Simulation summary

Formula & Space group & Method & Remark & Result \\
\hline
Pt5PdCu6 & P2/m & MACE-MPA-0 (machine-learned potential) & - & lowest zone-center optical phonon frequency (negative if imaginary) 49.81 cm^-1 \\
In5Te2SeS2 & R-3m & PET-OMAD-S (machine-learned potential) & without LO-TO splitting & top zone-centre optical mode 171 cm^-1 \\